First-principles data

| Formula | Space group | Case | Functional | Remark | Result |
|---|---|---|---|---|---|
| ordered Hg<sub>0.2</sub>Zn<sub>0.8</sub>S<sub>0.4</sub>Te<sub>0.6</sub> | #160 | - | Stillinger-Weber (force field) | - | softest optical mode frequency at q = 0 (negative if unstable) 32.56 cm⁻¹ |
| ordered In<sub>0.25</sub>Ga<sub>0.75</sub>Se<sub>0.875</sub>S<sub>0.125</sub> | #156 | neutral Se vacancy (site 6 of 7), 48-atom cell | rVV10 | - | computed largest eigenvalue gap in the neighborhood of the Fermi level 0.213 eV; computed gap between the highest occupied and lowest unoccupied levels 0.213 eV |
| D03-ordered triiron aluminide | - | Fe-site Cr (next to 8 Fe), 1 in 24 | r²SCAN | doubtful | cell length a 5.786 angstrom; average bond length at the dopant site (8 nearest neighbors) 2.509 angstrom; volume change per atom 0.003 % |
| Al2Se3 | - | (110) film, about 7 Å thick, with S for the outermost Se | mBEEF | - | CBM depth below vacuum 3.53 eV |